## cubic Mo (space group Im-3m), manganese atoms randomly occupying molybdenum lattice sites, 3.0 for every 100 sites of the host lattice, starting from ferromagnetic order
PBEsol results
d_min(Mn–Mn): 2.72 Å
d_min(Mn–Mo): 2.65 Å
d_min(Mo–Mo): 2.64 Å